Calculated properties

Crystal & System & Theory & Remark & Result \\
\hline
single interstitial Ca atom in a-Al$_{2}$O$_{3}$ & charge +2, mean over cells & r2SCAN & a learned potential made the glass & Bader charge of Ca at the migration saddle point 1.53 e; total spin moment at the transition state (TS) of the hop 0 Bohr magnetons; nearest-neighbour distance of Ca at the migration saddle point 2.12 angstrom; strain energy of the glass at the transition state of migration 4.61 eV \\
one Ca atom on free-standing pristine monolayer 1T-SnS2 & where it lands & r²SCAN+rVV10 & - & Bader partial charge of calcium 1.50 e; site-projected moment of Ca (Hirshfeld scheme) 0.00 Bohr magnetons; spin moment of the whole cell (N↑ − N↓) 0 Bohr magnetons; minimum Ca–S distance 2.66 angstrom; minimum Ca–Sn distance 3.04 angstrom \\
single Ca atom on freestanding h-BN monolayer with a 21.8° tilt grain boundary of pentagon-heptagon (5-7) pairs containing B-B bonds & where it lands from above & r²SCAN+rVV10 & - & Bader partial charge of calcium 0.76 e; site-projected moment of Ca (Hirshfeld scheme) 0.64 Bohr magnetons; spin moment of the whole cell (N↑ − N↓) 0 Bohr magnetons; minimum Ca–N distance 2.59 angstrom; minimum Ca–B distance 2.72 angstrom \\
one Ca atom on a free-standing 1H-MoS$_{2}$ monolayer with a top-bottom S vacancy pair at the closest possible separation & where it lands & r²SCAN+rVV10 & - & Bader partial charge of calcium 1.49 e; site-projected moment of Ca (Hirshfeld scheme) 0.00 Bohr magnetons; spin moment of the whole cell (N↑ − N↓) 0 Bohr magnetons; minimum Ca–S distance 2.96 angstrom; minimum Ca–Mo distance 3.04 angstrom \\